Simulation summary

formula & symmetry & system & functional & remark & calculated bandgap energy [eV] \\
\hline
InPtHfLi & F$\bar{4}$3m & - & r²SCAN & - & 1.2 \\
In$_{3}$ZrHfMg & I4/mmm & - & WC & - & 0.0 \\
Ga2MoWO8F2 & P-4m2 & - & r²SCAN & - & 3.6 \\
Co$_{3}$Fe$_{2}$Ge & P$\bar{3}$m1 & - & HSE06 & - & 0.0 \\
Ca2SSe & R3m & - & HSE06 & - & 3.1 \\
Hg$_{4}$Cd$_{2}$SeS$_{5}$ & Cm & - & r²SCAN & - & 0.3 \\
2H delafossite AlCuO$_{2}$ & - & - & TASK & - & 2.7 \\
Nb$_{3}$Ta$_{4}$ & P6/mmm & -3.6% equibiaxial strain in (0001), other strain components zero & HSE06 & - & 0.0 \\
TaLaBa$_{2}$O$_{6}$ & R$\bar{3}$ & - & B1WC & - & 5.0 \\
SnMg$_{4}$Te$_{5}$ & I4/mmm & - & optB86b-vdW & - & 0.0 \\
Ba3Ga4O9 & R-3m & - & HSE06 & - & 3.8 \\
Li6YLuAs4 & #12 & +2% (100) biaxial strain & HSE06 & - & 0.7 \\
B$_{5}$AlAs$_{2}$Sb$_{4}$ & P3m1 & - & TASK & - & 0.0 \\
LuNaO$_{2}$ & P6$_{3}$/mmc & - & B3LYP & - & 5.7 \\
Hf2Nb2In & I4/mmm & - & r²SCAN & - & 0.0 \\
PtCo$_{2}$Ti & P4/mmm & under biaxial strain of -2.25% in the (001) plane & HSE06 & doubtful & 0.0 \\